1. a-In<sub>2</sub>O<sub>3</sub>, one H2 molecule, at one cell's lowest site, centred 2.22 Å from the nearest atom of the undisturbed glass, closest contact H to O 2.10 Å, at rest: r²SCAN+rVV10 (remark: a learned potential made the glass; for the intact gas, which may also react with the glass) harmonic vibrational frequency of the guest's highest mode with the glass atoms frozen 4130 cm-1, 2nd highest harmonic normal-mode frequency of the gas species with the glass network fixed 800 cm-1, 3rd highest harmonic frequency of the guest (host atoms fixed) 750 cm-1, 4th highest harmonic frequency of the guest (host atoms fixed) 620 cm-1, 5th highest harmonic frequency of the guest (host atoms fixed) 530 cm-1, 6th highest harmonic frequency of the guest (host atoms fixed) 350 cm-1
2. gallium zinc oxide (amorphous, 5 Ga per 1 Zn), O atom (neighbours Ga at 1.81 Å (which has 4 O), Ga at 1.90 Å (3 O), Zn at 1.96 Å (4 O); 3.1 Å from the defect) at an O vacancy (charge 0; the missing O was bonded to 3 Ga; nearest metals Ga at 1.5 Å, Ga at 1.5 Å, Ga at 2.4 Å, Ga at 2.9 Å and Ga at 3.3 Å): HSE06 ΔSCF on r²SCAN geometries (remark: not checked against measurements; a learned potential made the glass) O 1s core-level binding energy shift relative to the O average in the defect-free film -0.50 eV
3. hydroxylated monoclinic HfO<sub>2</sub>(-111) surface (2.3 terminal OH/nm², 2.3 bridging OH/nm²), N atom (bonded to 2 C and Si, and to Hf of the surface) of intact adsorbed SiH3(NMe2), coverage 0.76 per nm²: HSE06 ΔSCF on r²SCAN+rVV10 geometries (remark: not checked against measurements) core-level N 1s binding-energy shift (relative to N bonded to 2 C and Si in gaseous SiH3(NMe2)) -1.00 eV
4. the reaction MoO2Cl2* → MoOCl2* + O* on Si-terminated Mo3Si(110) precovered with 7.4 CH3 per nm², 1.35 nm² cell: harmonic transition-state theory on optB88-vdW//rev-vdW-DF2 (remark: the same calculation in rev-vdW-DF2 missed its lab check on clean surfaces' barriers; the surface itself rearranges; the layer rearranges into a higher form than its reference, and a lower one may exist; the layer has a lower arrangement that the search missed; the barrier may be far too high, as the path may not begin at the reactant's lowest pose; the barrier may be far too high, as the top wasn't joined to the reactant; no saddle, as the path falls straight to the products; may be too fast, as any rise to the separated fragments isn't counted) log10 of the rate constant of the forward reaction in s⁻¹ at 200 °C 3.9, log10 of the rate constant of the forward reaction in s⁻¹ at 300 °C 5.4, log10 of the rate constant of the forward reaction in s⁻¹ at 400 °C 6.4
5. 3C-gallium phosphide, Sb<sub>Ga</sub>, charge -1, spin 1/2, about C3v symmetry, nucleus: Sb with 3 P at 2.59 Å, part of the defect and with the most spin: DD-PBE0 on HSE06 geometries (remark: the isotropic part lacks core polarization) ¹²¹Sb isotropic hyperfine parameter a 2288 MHz, axial hyperfine parameter b of ¹²¹Sb (A∥ = A<sub>iso</sub> + 2b) 241 MHz
6. beta-gallium(III) oxide (C2/m, #12), Ca<sub>Ga</sub>–In<sub>Ga</sub> complex, charge +1, spin 1, on the Ga site with 6 O at a mean 2.00 Å and the Ga site with 6 O at a mean 2.00 Å, about C1 symmetry, nucleus: Ga with 4 O at 1.80 to 1.90 Å, 3.88 Å from the atom with the most spin: HSE06 hybrid DFT (remark: the isotropic part lacks core polarization) isotropic hf interaction constant a of ⁶⁹Ga -38.6 MHz, axial hyperfine coupling constant b of ⁶⁹Ga (with A∥ = a + 2b) 0.96 MHz
7. HZO (P-1, #2), Pd<sub>i</sub>, an ordered alloy: HSE06 hybrid DFT (remark: a lower state may be missing; less sure for a partly filled d or f shell; the host's gap may be too narrow; this method missed its lab check) charge-state transition level (0/−2) referenced to the VBM 4.89 eV, charge-state transition level (0/−2) under the CBM 0.56 eV
8. tetragonal InAlP<sub>2</sub> (P-4m2, #115), Ir<sub>In</sub>: DD-RSH-CAM nearest-neighbour distance d<sub>NN</sub> of Ir (neighbour: P), charge +2 2.27 Å, displacement of Ir from the lattice site in charge state +2 0.02 Å, nearest-neighbour distance d<sub>NN</sub> of Ir (neighbour: P), charge +1 2.30 Å, displacement of Ir from the lattice site in charge state +1 0.02 Å, nearest-neighbour distance d<sub>NN</sub> of Ir (neighbour: P), charge 0 2.30 Å, displacement of Ir from the lattice site in charge state 0 0.03 Å
9. (CH<sub>3</sub>)<sub>3</sub>CNH<sub>2</sub>* dissociating to CH<sub>3</sub>C(CH<sub>2</sub>)(CH<sub>3</sub>)NH<sub>2</sub>* + H* on Ir(111) at 2.5 Me-amd/nm², 1.61 nm² cell, Me-amd: N,N'-dimethylacetamidinate: r²SCAN+rVV10//rev-vdW-DF2 (remark: the same calculation in rev-vdW-DF2 missed its lab check on clean surfaces' barriers; any barrier to entering the layer is left out) transition-state energy referenced to the vapor-phase reactant -0.53 eV
10. formation of neutral [Cr(C<sub>6</sub>H<sub>4</sub>O<sub>2</sub>)(OH)(H<sub>2</sub>O)<sub>3</sub>] and H⁺ from the [Cr(C<sub>6</sub>H<sub>4</sub>O<sub>2</sub>)(H<sub>2</sub>O)<sub>4</sub>]⁺ cation in water, ligand, in any protonation state: catecholate: r²SCAN-D4/SMD//B3LYP-D4 with 12 explicit outer waters (remark: the same calculation in ωB97M-V/SMD missed its lab check; the method's mean absolute error on like measurements is 2.6 log units) negative base-10 logarithm of the acid dissociation constant at 25 °C 4.8
11. amorphous In-Ga-Zn oxide (In:Ga:Zn = 1:1:2), O atom (of those within 4 Å) whose 1s level changes most at an O vacancy holding one H (charge +1): r²SCAN ΔSCF (remark: not checked against measurements; a learned potential made the glass; some sites include a lasting rearrangement of the glass) 1-sigma scatter of the oxygen 1s core-electron binding energy shift (ΔCEBE) across 24 sites 0.50 eV
12. hexagonal titanium diboride (P6/mmm, #191), N<sub>i</sub>, another low site, N next to 2 B, 1.10 Å from the nearest ideal B site: PBEsol on rescaled r²SCAN geometries (remark: not checked against measurements) ΔE vs. r2SCAN ground-state site (N coordinated by 2 B, off-site host B), excl. ZPE 0.09 eV
13. single Ti atom adsorbed at the B step edge (triangular microfacet) of Cu(111): transition-state theory on PBEsol with r²SCAN+rVV10's prefactor (remark: the same calculation in r2SCAN+rVV10 missed its lab check on barriers) rate constant k(25 °C) per path for descent of the step by hopping 0.0012 s⁻¹, rate constant k(100 °C) per path for descent of the step by hopping 1.3 s⁻¹, rate constant k(250 °C) per path for descent of the step by hopping 3800 s⁻¹, rate constant k(400 °C) per path for descent of the step by hopping 310000 s⁻¹
14. In-Ga-Zn oxide (amorphous, 1:2:1 metal atomic ratio), Ga atom (bonded to 4 O; 2.24 Å from the defect) at interstitial H (charge -1; as a hydroxyl; nearest metals Zn at 2.2 Å, Ga at 2.2 Å, In at 2.7 Å, Zn at 2.8 Å and Ga at 3.1 Å): LAK on r²SCAN geometries (remark: such values missed their lab check; a learned potential made the glass; metals trap two of the electrons, and in HSE06 such forms are almost never as stable as charge +1) C_Q(⁷¹Ga) -19.4 MHz
15. cubic platinum dialuminide (Fm-3m, #225), Ar interstitial migration, at rest Ar takes a site of Pt and pushes that atom out: r2SCAN meta-GGA (remark: not checked against measurements; the lowest interstitial has a host atom off its site, which may take a high barrier to reach; in the undisturbed crystal it would dissolve less, bind to vacancies much more strongly and perhaps move faster; the saddle has a very soft mode, so its vibrations are rough; reaching this path from the most stable site may cost more) ZPE-corrected migration barrier for 3D diffusion 1.77 eV
16. cubic tungsten (Im-3m, #229), solute Mn on the (110) surface, unreconstructed, with the step along [1-11], on the vicinal (5 4 -1) surface with terraces 11.6 Å wide, one Mn per 8.2 Å of step, with Mn attached to the step as an adatom: RPBE on rescaled PBEsol geometries Mn magnetic moment 3.5 μB
17. tetragonal (P42/nmc) HfO2 with Tb on 6.25% of the cation sites and compensating vacancies on 1.56% of the O sites, stress-free, one quasi-random Hf30Tb2O63 cell: r2SCAN meta-GGA (remark: not checked against measurements; the tetragonal cell has distorted in this method) shortest pseudocubic lattice parameter 5.097 Å, median of the three pseudocubic lattice parameters 5.103 Å, length of the longest pseudocubic cell edge 5.212 Å
18. gaseous Ru(EtCp)Et(CO), name: carbonyl(ethyl)(ethylcyclopentadienyl)ruthenium: G0W0@ωB97X-D3(BJ)//ωB97X-D3(BJ) (remark: not checked against measurements) ionisation energy of occupied level 19, counted from the highest, degenerate levels grouped 18.2 eV, ionisation energy of occupied level 20, counted from the highest, degenerate levels grouped 19.8 eV, ionisation energy of occupied level 21, counted from the highest, degenerate levels grouped 20.5 eV, ionisation energy of occupied level 22, counted from the highest, degenerate levels grouped 22.6 eV, ionisation energy of occupied level 23, counted from the highest, degenerate levels grouped 24.1 eV, ionisation energy of occupied level 24, counted from the highest, degenerate levels grouped 24.7 eV
19. product complex of the gas-phase protolysis Ni(CH2CHCH2)Cp + (CH3)3CNH2 → Ni((CH3)3CNH)Cp + CH3CHCH2, singlet: PW6B95-D3(BJ)//ωB97X-D3(BJ) (remark: not checked against measurements) H<sub>rel</sub> (298 K, separated reactants as zero) 34.5 kJ/mol
20. indium zinc oxide (amorphous, 1 In per 5 Zn), Zn atom (bonded to 4 O; 3.65 Å from the defect) at an O vacancy holding two H (charge +2; as one H on metal and a hydroxyl; the missing O was bonded to 4 Zn; nearest metals Zn at 1.7 Å, Zn at 2.0 Å, Zn at 2.2 Å, Zn at 2.6 Å and In at 3.1 Å): HSE06 on r²SCAN geometries (remark: such values missed their lab check; a learned potential made the glass; includes a lasting rearrangement of the glass) C_Q(⁶⁷Zn) 14.5 MHz
21. alpha-Al2O3 (R-3c), Ca on Al's site next to interstitial H, charge +1, spin 1/2, about C1 symmetry, nucleus: Ca with 7 O at 2.08 to 2.89 Å and 1 H at 2.15 Å, part of the defect, 3.99 Å from the atom with the most spin: PBEsol on HSE06 geometries (remark: the isotropic part lacks core polarization) isotropic ⁴³Ca hyperfine coupling a -9.44 MHz, anisotropic ⁴³Ca hyperfine constant b (A∥ = a + 2b) -3.87 MHz
22. the aqueous cleavage of the Sc-N bond of Sc(OH)F(H2O)-NHSc(OH)2(H2O) (a cluster model of ScN) by HF with H3O⁺, 3 further explicit waters, etchant at 1 mol/L, its parts already together, a path on which the metal first binds the new group: ωB97M-V/SMD//B3LYP-D4 (remark: this method missed its lab check; the change with temperature is unreliable; the metal has fewer neighbors than in many solids, so may react far more easily than its film; the metal may hold too few waters; ωB97M-V's barriers on metals are below measured ones; forms with a further bridge, which can be much lower, were left out) Δ‡G at 80 °C (greatest increase from the reactants or any preceding local minimum) 60.3 kJ/mol, log₁₀(k<sub>TST</sub>/s⁻¹) per bond (80 °C, [preassociated etchant] = 1 M) 4.0
23. rutile germania (P4<sub>2</sub>/mnm, #136), Ru<sub>Ge</sub>, with the pure elements as reservoirs: r²SCAN with HSE06 band edges (remark: not checked against measurements) defect formation energy at mid-gap 2.22 eV, most stable charge state with the Fermi level at midgap 0.00 e
24. an N dangling bond (backed by three Ga) with added F near the interface of Si3N4 on the polar faces of Al0.25Ga0.75N, 1.0 Å into the Al0.25Ga0.75N from interface 2, the N face, (000-1), of Al0.25Ga0.75N against Si3N4: HSE06 hybrid DFT (remark: one site in one model; the site was built around H, so may be tight; a lower structure may be missing; a nearby site is lower; a lower state of another sort isn't counted; not checked against measurements) fluorine binding energy relative to the interstitial 6.0 Å inside Al<sub>0.25</sub>Ga<sub>0.75</sub>N, with the Fermi level at the valence band maximum of Al<sub>0.25</sub>Ga<sub>0.75</sub>N (positive if bound) 2.75 eV